Computed values

tetragonal Hf5In3 in P4/mmm by PBEsol -> lowest zone-center optical phonon frequency (negative if imaginary) 42.65 1/cm
rhombohedral CoFeNiPt in R3m by PBEsol -> lowest zone-center optical phonon frequency (negative if imaginary) 27.93 1/cm
tetragonal PtTe4Y5 in I4/mmm by PET-OMat-S (machine-learned potential) -> lowest zone-center optical phonon frequency (negative if imaginary) 32.07 1/cm
Sc4SiSe3 in I4/mmm by PBEsol -> lowest zone-center optical phonon frequency (negative if imaginary) 95.13 1/cm